DFT results

r2SCAN+rVV10 gives the etch step F2(g) → F (on 1 O) + F (on 1 Ti) (F2 breaking its F-F bond) on clean TiO$_{2}$(110) (rutile) (1.15 nm^2 surface supercell) (remark: not checked against measurements; sensitive to the slab's thickness) an adsorption energy before reaction (negative if bound) of -0.31 eV and a reaction energy (from the separated reactants to the product) of -2.72 eV. PBE0-D3(BJ)//ωB97X-D3(BJ) gives the gas-phase dissociative electron attachment e⁻ + Me2SO2 → CH3SO2⁻ + CH3 (parent molecule: dimethyl sulfone) (remark: not checked against measurements) a thermochemical threshold energy at 0 K of 0.65 eV. PBEsol + Boltzmann transport with a constant mean free path predicts that Mo$_{3}$Al$_{2}$C (P4$_{1}$32) (r²SCAN geometry) (remark: not checked against measurements) has a transverse orbital magnetoresistance Δρ/ρ (averaged over three axes, with field times mean free path at 100 T nm) of 4.2 %, a transverse orbital magnetoresistance Δρ/ρ (averaged over three axes, with field times mean free path at 1000 T nm) of 100 %, a longitudinal orbital magnetoresistance Δρ/ρ (averaged over three axes, with field times mean free path at 100 T nm) of 1.7 % and a longitudinal orbital magnetoresistance Δρ/ρ (averaged over three axes, with field times mean free path at 1000 T nm) of 24 %. r2SCAN with HSE06 band edges gives Co$_\text{i}$ in silicon-I (remark: a lower state may be missing) a zero phonon line (hole capture at charge 0) of 0.79 eV, a relaxation energy (hole capture at charge 0) of 0.09 eV and an emission width at 300 K (hole capture at charge 0) of 0.16 eV. HSE06 gives Au on Ga's site in InGaZnO4 (P2/m) (with its cations ordered, net spin 1 μB at charge +1 and 0 μB at charge 0) (remark: such energies were too low in their lab check) a vertical emission energy if radiative (electron capture at charge +1) of 1.44 eV and a vertical photoionization energy (hole release from charge +1) of 1.58 eV. ωB97M-V//ωB97X-D3(BJ) predicts that dissociative electron ionisation of an isolated NbF$_{5}$(CO) molecule into NbF$_{4}$(CO)⁺, atomic fluorine and 2 outgoing electrons (remark: not checked against measurements) has a thermochemical threshold energy at 0 K of 13.08 eV. transition-state theory on r2SCAN+rVV10 gives the reaction [C4H11O3P]* + Ru(tmm)(CO)3 → [C4H11O3P]Ru(tmm)(CO)2* + CO (Ru(tmm)(CO)3 = tricarbonyl(trimethylenemethane)ruthenium) at a full inhibitor layer of butylphosphonic acid (bound by BuPO3H2 + OH* → PC4H10O3* + H2O; 3.3 per nm²) on a-HfO$_{2}$ with a surface OH coverage of 6.7 per nm² (1.19 nm² periodic slab, gas held at 10 Pa) (remark: not checked against measurements; one patch of a glass that a learned potential made; with estimated vibrations) a log10 of the rate constant of desorption of the gaseous product in s⁻¹ (250 °C) of 12.9 and a log10 of the reaction probability per collision (250 °C) of -22.0. rev-vdW-DF2 gives an ordered monolayer of the sulfonic acid C8H18O3S (R-SO3H → RSO3* + ½ H2, R = octyl) on pristine Ru(0001) (remark: this kind of calculation missed its lab check) a packing density with the lowest energy per molecule (out of 3.17, 3.97 and 4.54) of 4.54 molecules/nm².